Computed values

formula	space group	functional	remark	mixing energy relative to LaBiO₂I₂ and LaBiO₂Br₂ in the P4mm structure [meV atom⁻¹]
BiLaO₂IBr	Imm2	r²SCAN+rVV10	doubtful: it includes the strain energy of another functional's geometry	9.638